First-principles data

ωB97M-V//ωB97X-D3(BJ) run on the gas-phase dissociative electron attachment e⁻ + CoF(iPr-amd) → Co(iPr-amd) + F⁻, iPr-amd: N,N'-diisopropylacetamidinato (remark: not checked against measurements) finished: thermochemical threshold at 0 K = 2.29 eV
PBE0-D3(BJ)//ωB97X-D3(BJ) run on the gas-phase dissociative ionization e⁻ + Zr(NCO)(NMe2)3 → Zr(NCO)(NMe2)2⁺ + NMe2 + 2 e⁻ (remark: not checked against measurements) finished: thermochemical threshold at 0 K = 9.55 eV
B2GP-PLYP-D3(BJ)//ωB97X-D3(BJ) run on gas-phase electron-impact dissociative ionization of V(tBu)Cl3 to VCl3 + tBu⁺ + 2 e⁻ (remark: not checked against measurements; spin-contaminated) finished: thermochemical threshold at 0 K = 8.19 eV
ωB97M-V//ωB97X-D3(BJ) run on the gas-phase dissociative electron attachment e⁻ + ZrH(iPr)3 → Zr(iPr)3 + H⁻ (remark: not checked against measurements) finished: thermochemical threshold at 0 K = 2.54 eV
CCSD(T)//ωB97X-D3(BJ) run on gas-phase dissociative ionization e⁻ + Al(iPr)3 → Al(iPr)2 + iPr⁺ + 2 e⁻ (remark: not checked against measurements) finished: thermochemical threshold at 0 K = 10.47 eV
B2GP-PLYP-D3(BJ)//ωB97X-D3(BJ) run on gas-phase dissociative ionization e⁻ + Fe(C2Me2)(CO)4 → Fe(C2Me2)(CO)3⁺ + CO + 2 e⁻, C2Me2: 2-butyne (remark: not checked against measurements; the double hybrid and the other functionals disagree; a ground state's spin is unsure) finished: thermochemical threshold at 0 K = 9.71 eV
r²SCAN-D4//ωB97X-D3(BJ) run on gas-phase dissociative electron attachment e⁻ + MnCp(C2Me2)(CO) → Mn(C2Me2)(CO)⁻ + Cp, C2Me2: 2-butyne (remark: not checked against measurements; a ground state's spin is unsure) finished: thermochemical threshold at 0 K = 2.34 eV
ωB97M-V//ωB97X-D3(BJ) run on the gas-phase ion-pair formation e⁻ + Mg(OH)(hfac) → Mg(OH)⁺ + hfac⁻ + e⁻, hfac: hexafluoroacetylacetonato (remark: not checked against measurements) finished: thermochemical threshold at 0 K = 8.73 eV
PBE0-D3(BJ)//ωB97X-D3(BJ) run on the gas-phase ion-pair formation e⁻ + Co(acac)(C2H4) → Co(C2H4)⁺ + acac⁻ + e⁻, acac: acetylacetonato (remark: not checked against measurements) finished: thermochemical threshold at 0 K = 8.07 eV
CCSD(T)//ωB97X-D3(BJ) run on gas-phase dissociative electron attachment e⁻ + PCl2(OtBu) → PCl(OtBu)⁻ + Cl (remark: not checked against measurements) finished: thermochemical threshold at 0 K = 2.30 eV
r²SCAN-D4//ωB97X-D3(BJ) run on gas-phase dissociative ionization e⁻ + RhCp(NCMe) → Rh(NCMe) + Cp⁺ + 2 e⁻, NCMe: acetonitrile (remark: not checked against measurements) finished: thermochemical threshold at 0 K = 11.87 eV
ωB97M-V//ωB97X-D3(BJ) run on gas-phase dissociative ionization e⁻ + MoO2H(iPr-amd) → MoO2(iPr-amd)⁺ + H + 2 e⁻, iPr-amd: N,N'-diisopropylacetamidinato (remark: not checked against measurements) finished: thermochemical threshold at 0 K = 9.57 eV
PBE0-D3(BJ)//ωB97X-D3(BJ) run on dissociative electron capture by gaseous SeH(NiPr2) to give Se(NiPr2)⁻ and atomic hydrogen (remark: not checked against measurements) finished: thermochemical threshold at 0 K = 1.29 eV
CCSD(T)//ωB97X-D3(BJ) run on gas-phase dissociative electron attachment e⁻ + LaCl2(OSiMe3) → LaCl(OSiMe3) + Cl⁻ (remark: not checked against measurements) finished: thermochemical threshold at 0 K = 1.72 eV
ωB97M-V//ωB97X-D3(BJ) run on the gas-phase dissociative electron attachment e⁻ + Sc(OEt)3 → Sc(OEt)2⁻ + OEt (remark: not checked against measurements; a structure keeps a stray imaginary mode) finished: thermochemical threshold at 0 K = 4.15 eV
B2GP-PLYP-D3(BJ)//ωB97X-D3(BJ) run on Cl⁻ production by DEA to gas-phase NbCl5(C2H4) with NbCl4(C2H4) as the neutral fragment (remark: not checked against measurements) finished: thermochemical threshold at 0 K = -0.54 eV
ωB97M-V//ωB97X-D3(BJ) run on gas-phase dissociative electron attachment e⁻ + CoH(cod) → Co(cod) + H⁻, cod: 1,5-cyclooctadiene (remark: not checked against measurements; a ground state's spin is unsure; spin-contaminated) finished: thermochemical threshold at 0 K = 2.05 eV
CCSD(T)//ωB97X-D3(BJ) run on gas-phase dissociative ionization e⁻ + AsMe2(tBu) → AsMe2⁺ + tBu + 2 e⁻ (remark: not checked against measurements) finished: thermochemical threshold at 0 K = 10.39 eV
CCSD(T)//ωB97X-D3(BJ) run on gas-phase dissociative electron attachment e⁻ + Hf(NMe2)(OH)3 → Hf(NMe2)(OH)2 + OH⁻ (remark: not checked against measurements) finished: thermochemical threshold at 0 K = 3.85 eV
r²SCAN-D4//ωB97X-D3(BJ) run on gas-phase dissociative ionization e⁻ + Zr(tBu)(OMe)3 → Zr(tBu)(OMe)2 + OCH3⁺ (rearranged) + 2 e⁻ (remark: not checked against measurements) finished: thermochemical threshold at 0 K = 12.23 eV
ωB97M-V//ωB97X-D3(BJ) run on the gas-phase dissociative electron attachment e⁻ + NbF4(NEtMe) → NbF4 + NEtMe⁻ (remark: not checked against measurements) finished: thermochemical threshold at 0 K = 2.41 eV
B2GP-PLYP-D3(BJ)//ωB97X-D3(BJ) run on the gas-phase dissociative ionization e⁻ + Zr(SiMe3)(OMe)3 → Zr(SiMe3)(OMe)2⁺ (rearranged) + OCH3 + 2 e⁻ (remark: not checked against measurements) finished: thermochemical threshold at 0 K = 10.53 eV
r²SCAN-D4//ωB97X-D3(BJ) run on gas-phase ion-pair formation e⁻ + W(NtBu)2(NMe2) → W(NtBu)2⁻ + NMe2⁺ (rearranged) + e⁻ (remark: not checked against measurements) finished: thermochemical threshold at 0 K = 8.60 eV
r²SCAN-D4//ωB97X-D3(BJ) run on gas-phase dissociative electron attachment e⁻ + Zr(OMe)4(SMe2) → Zr(OMe)4⁻ + Me2S (remark: not checked against measurements) finished: thermochemical threshold at 0 K = 0.76 eV